Calculations on the reaction CH3OH* → CH3O* + H* on Ru(0001) precovered with 5.9 C2H5 per nm² (1.02 nm² cell) with r²SCAN+rVV10//rev-vdW-DF2 (remark: the same calculation in rev-vdW-DF2 missed its lab check on clean surfaces' barriers; it binds differently on the clean surface) yield a change in transition-state energy from the clean surface, with both energies relative to the gas of 0.56 eV.